Calculated properties

YInI4 in C2/m was studied in vdW-DF3-opt1, where its lowest optical phonon at the zone centre (negative if imaginary) equals 30.21 cm⁻¹.
Co8RhPt in P4/m was studied in r²SCAN, where its magnetic moment equals 1.67 μB per atom.
Within HSE06, Ba2LuPO6 in Fm-3m (remark: doubtful) is found to have a hole mass (harmonic mean over directions) of 1.651 m_e.
Within LDA, LaIn2SbTe6 in Pm (remark: doubtful) is found to have a hole mass (harmonic mean over directions) of 0.425 m_e.
Within HSE06, Nb7Au in P4/mmm (under an applied pressure of 16 GPa) is found to have a lowest optical phonon at the zone centre (negative if imaginary) of 106.4 cm⁻¹.
In4SnO8 in C2/m was studied in r²SCAN, where its electron effective mass equals 0.23 electron masses.
NbZrCN in Pmm2 was studied in PET-OMat-S (machine-learned potential), where its volume equals 11.8 Å³ per atom.
Ag in Fm-3m (+1.5% biaxial strain in the (110) plane) was studied in PBEsol, where its electron-phonon coupling constant λ equals 0.132 and its electrons' mean free path at 300 K equals 49.72 nm. As measured, unstrained Ag (Fm-3m) has an electron–phonon coupling constant of 0.1 (empirical, from tunnelling, Tc and specific heat).
Within EAM (force field), PtCuAl6 in P4/mmm is found to have a volume of 15.2 Å³ per atom.
Within HSE06, calcium ferrite-type strontium indate ((010) in-plane biaxial strain of -2%) is found to have a calculated band gap of 3.59 eV. Experiment gives unstrained SrIn2O4 (tunnel structure, Pnma) a band gap of 3.6 eV.
HfZn2Sb in I-4m2 was studied in PBEsol (remark: without LO-TO splitting), where its highest zone-center phonon equals 179 cm⁻¹.
AgBC4P2N2 in Cmm2 was studied in PBEsol, where its volume equals 21.9 Å³ per atom.
Within r²SCAN, ordered NiGa0.5Al0.5 in P63/mmc is found to have a volume of 12.7 Å³ per atom.
Within r²SCAN, HfRuAl2 in F-43m is found to have a lowest optical phonon at the zone centre (negative if imaginary) of 157.6 cm⁻¹.
Within PET-OMat-S (machine-learned potential), Co2PtPdSi2 in P4mm is found to have a volume of 12.9 Å³ per atom.
Within PET-MAD-S 1.6+D3(BJ) (machine-learned potential), CaZn2S2Te in P3m1 is found to have an elastic constant C11 of 75.74 GPa, an elastic constant C12 of 37.80 GPa, an elastic constant C13 of 35.00 GPa, an elastic constant C33 of 95.54 GPa and an elastic constant C44 of -1.89 GPa.
CrAlS3 in Cmc21 was studied in r2SCAN+rVV10, where its volume equals 19.3 Å³ per atom.
tin dioxide (SnO2) in I-4 was studied in PBEsol, where its static dielectric constant equals 5.7. In the lab, SnO2 (P42/mnm) shows a static permittivity of 13 (298 K).
Within r²SCAN, ordered In0.2Ga0.4Al0.4As in Imm2 is found to have a formation energy of -0.50 eV per atom.
In3AlNAs3 in Cm was studied in r²SCAN, where its density of states within about 0.2 eV of the Fermi level equals 0.064 states/eV per atom.
Si2GeSn in R3m (+1.6% biaxial strain in the (0001) plane) was studied in r2SCAN+rVV10 (remark: doubtful: the gap is so narrow that the bands may be crossed or inverted), where its calculated band gap equals 0.09 eV.
Within MS1, NaLi2Se8S in Imm2 (remark: doubtful: it includes the strain energy of another functional's geometry) is found to have a formation energy of -0.38 eV per atom.
Within r²SCAN, Hf3TiIn in Imm2 (ε_[100] = +3%, uniaxial) is found to have a volume of 21.2 Å³ per atom.
ordered Ba0.75Sr0.25CaSb in Amm2 was studied in PET-OMat-S (machine-learned potential), where its transverse speed of sound in a polycrystal equals 2.152 km/s and its elastic Debye temperature equals 211.9 K.